{"formula": "In2BNP2", "sg": "Cm", "case": "-2.25% uniaxial strain along [001]", "xc": "DFT-PBEsol", "lowest zone-center optical phonon frequency (negative if imaginary) [cm^-1]": 66.38}
{"formula": "RbMg₃ZnPAs₂", "sg": "Pmm2", "xc": "LAK", "V/N [Å3/atom]": 25}
{"formula": "Ti2AlN", "sg": "R-3m", "xc": "DFT-PBEsol", "in-plane ρλ product [10⁻¹⁶ Ω m²]": 16.43, "bulk resistivity × MFP, c direction [10⁻¹⁶ Ω m²]": 14.25, "relative energy vs. the P63/mmc polymorph [meV atom⁻¹]": 63.18}
{"formula": "Nb4SiC2P", "sg": "P-6m2", "xc": "PET-OMAD-S (machine-learned potential)", "remark": "without LO-TO splitting", "highest optical phonon frequency at Γ [cm^-1]": 609}
{"formula": "BaZnGa₂Al", "sg": "I-4m2", "case": "ε_[001] = -2%, uniaxial", "xc": "DFT-HSE06", "calculated VBM–CBM gap [eV]": 0.0}
{"formula": "Ag₂GaAl₂", "sg": "P-3m1", "xc": "DFT-PBEsol", "formation enthalpy [eV per atom]": 0.0}
{"formula": "LaY3Ni4", "sg": "Cm", "xc": "DFT-r2SCAN", "avg. distance from La to its 7 NNs [angstrom]": 2.936, "avg. distance from Y to its 7 NNs [angstrom]": 2.912}
{"formula": "Ge₂SeTe", "sg": "Pmm2", "xc": "PET-OMat-S (machine-learned potential)", "lowest zone-center optical phonon frequency (negative if imaginary) [cm^-1]": -84.60}
{"formula": "double perovskite MgLa₂GeO₆", "case": "pressurized to 10 GPa", "xc": "DFT-r2SCAN", "calculated direct gap Eg,dir [eV]": 4.982}
{"formula": "Co₂NiCdN", "sg": "P4/mmm", "xc": "DFT-PBEsol", "V/N [Å3/atom]": 11}
{"formula": "Sc₂Ni₃Pt", "sg": "R-3m", "xc": "SevenNet-l3i5 (machine-learned potential)", "formation enthalpy [eV per atom]": -0.7}
{"formula": "half-Heusler HfCoBi", "sg": "F-43m", "xc": "DFT-PBEsol", "remark": "without LO-TO splitting", "highest optical phonon frequency at Γ [cm^-1]": 222}